Crystal & Space group & Functional & Remark & E$_{mix}$ (ref. V$_4$Cr$_3$Ru and Mn$_4$Cr$_3$Ru, both Pmmm) [meV atom⁻¹] \\
\hline
Mn$_2$V$_2$Cr$_3$Ru & Pmmm, orthorhombic & SevenNet-l3i5 (machine-learned potential) & doubtful: the cell and its end members may not have kept one structure & 6.611 \\